First-principles data

Task: estimate the binary-encounter-Bethe (BEB) theory on Hartree-Fock orbitals with an ωB97M-V threshold result for gaseous Au(PF3) (name: (trifluorophosphine)gold) (remark: not checked against measurements; Hartree-Fock's electronic state may differ from DFT's).
Answer: total electron-impact ionization cross section at 8 eV 0.137 Å², total electron-impact ionization cross section at 10 eV 0.534 Å², total electron-impact ionization cross section at 12 eV 0.892 Å², total electron-impact ionization cross section at 15 eV 1.73 Å², total electron-impact ionization cross section at 20 eV 3.32 Å² and total electron-impact ionization cross section at 30 eV 6.28 Å²

Q: What does optB88-vdW//rev-vdW-DF2 give for CH3CH2CH* → CH3CH2C* + H* on the Ni/Si-terminated NiSi(010) surface (lattice parameters b < a < c) (remark: not checked against measurements)?
A: The ΔE_rxn (species adsorbed separately) is 0.24 eV.